Simulation summary

1. 4H-SiC [P63mc], Si on C's site next to a vacancy of C, 4H polytype, charge +2, C1 symmetry: RPBE at r2SCAN's lattice mean distance from Si to 4 Si neighbours (for the defect's Si) 2.183 Å